DFT results

compound & symmetry & theory & result \\
\hline
SnZr$_{2}$Mg & No. 123 & r²SCAN & colour CIELAB (L*) 74; colour CIELAB (a*) -1; colour CIELAB (b*) -1; colour CIELAB (C*) 1 \\
Ni$_{12}$GeSb$_{3}$ & No. 123 & r²SCAN & mean Bader charge (Ni) -0.10 e; mean Bader charge (Ge) 0.18 e; mean Bader charge (Sb) 0.33 e \\
PdSiS$_{3}$ & No. 12 & r²SCAN with spin–orbit coupling & valence spin splitting 0.00 meV; valence spin splitting coefficient α 0.00 eV Å; conduction spin splitting 0.00 meV; conduction spin splitting coefficient α 0.00 eV Å \\
PrGa2Al2 & I4/mmm & r²SCAN & wavelength (dip in reflectance) 390 nm; reflectance (dip in reflectance) 57 % \\
CuFe$_{2}$P$_{4}$O$_{14}$ & No. 14 & HSE & calculated least direct gap 3.88 eV \\
CuPd$_{5}$As & No. 123 & r²SCAN & colour CIELAB (L*) 79; colour CIELAB (a*) 0.00; colour CIELAB (b*) -1; colour CIELAB (C*) 1 \\
PdZr$_{2}$Sb$_{3}$ & No. 115 & r²SCAN & bulk modulus 106 GPa \\
Zn$_{5}$Ba$_{3}$ & No. 194 & r²SCAN & formation energy -0.21 eV/atom \\
CH$_{4}$LaNaO$_{7}$P$_{2}$ & No. 14 & r²SCAN+rVV10 & electron density of states mass 16 m_e; effective density of conduction states at 300 K 1.6e+21 per cm³; distance to the next conduction band 0.00 eV; hole mass 12 m_e; hole density of states mass 9.8 m_e; effective density of valence states at 300 K 7.7e+20 per cm³ \\
AlAsO4 & Cmmm & r²SCAN & electron density of states mass 0.35 m_e; effective density of conduction states at 300 K 5.2e+18 per cm³; distance to the next conduction band 3.55 eV; hole mass 1.4 m_e; hole density of states mass 1.4 m_e; effective density of valence states at 300 K 4e+19 per cm³ \\
WFe2Ir & P4/mmm & r²SCAN & resistivity times mean free path along worst axis 10.7 ×10⁻¹⁶ Ω m² \\
AgSiTeO$_{6}$ & No. 15 & r²SCAN & calculated band gap 0.73 eV \\
TlCa2PuCl8 & P2/m & r²SCAN+rVV10 & net magnetic moment 0.42 μB/atom \\
PtPd$_{2}$Nb$_{2}$ & No. 71 & r²SCAN & nearest neighbours (Nb–Pd) 2.76 Å; nearest neighbours (Pt–Pt) 2.78 Å \\
CsTaVS5 & P-1 & r²SCAN+rVV10 shifted to the HSE06 gap & refractive index at 589 nm (nearly perpendicular to the ac plane) 2.48; refractive index at 589 nm (at 20° from c) 2.88; refractive index at 589 nm (at 22° from a) 3.60 \\
Rb4BaPu3O12 & Im-3m & r²SCAN & energy above hull 25 meV/atom; cohesive energy 5.05 eV/atom; density 6.83 g/cm³; formation energy with spin-orbit coupling -2.670 eV/atom \\
AlPdLaSi$_{2}$ & No. 119 & r²SCAN & mean interband ε2 from 800 to 2500 nm 33 \\
Pr5Ga3 & I4/mcm & r²SCAN & net moment without 4f moments 0.50 μB per formula unit; magnetisation without 4f moments 0.025 T; spin polarisation at Fermi level percent without 4f moments 16 \\
Zr2PdSb & P21/m & r²SCAN & electrons per atom (filled shells, Sb 5p) 3.7; band centre from the Fermi level (filled shells, Sb 5p) -3.71 eV \\
GaInZnTeS$_{3}$ & No. 1 & r²SCAN+rVV10 & gap slope with pressure 62.1 meV/GPa; calculated gap slope with log volume -2.68 eV; calculated least direct gap slope with log volume -2.68 eV; hydrostatic bulk modulus 43.1 GPa \\
InY & No. 63 & r²SCAN & interband ε2 (0.5 eV) 34; interband ε2 (0.75 eV) 24; interband ε2 (1 eV) 21; interband ε2 (1.25 eV) 23; interband ε2 (1.5 eV) 18; interband ε2 (2 eV) 11 \\
NbS & Pnma & r²SCAN & elastic constant (C44) 58.4 GPa; elastic constant (C55) 117 GPa; elastic constant (C66) 134 GPa \\
CrCu$_{2}$BaS$_{4}$ & No. 23 & r²SCAN & quadrupole coupling size (Cu) 44.1 MHz; highest NQR line (Cu) 22.0 MHz; field gradient Vzz (Cr) 1.73 ×10²¹ V/m²; field gradient's asymmetry (Cr) 0.80; quadrupole coupling size (Cr) 6.28 MHz; highest NQR line (Cr) 3.46 MHz \\
RhCoGe$_{2}$ & No. 26 & r²SCAN & electrons per atom (filled shells, Co 3d) 7.9; band centre from the Fermi level (filled shells, Co 3d) -2.10 eV; electrons per atom (filled shells, Rh 4d) 8.3; band centre from the Fermi level (filled shells, Rh 4d) -3.03 eV; electrons per atom (filled shells, Ge 4s) 1.4; band centre from the Fermi level (filled shells, Ge 4s) -9.14 eV \\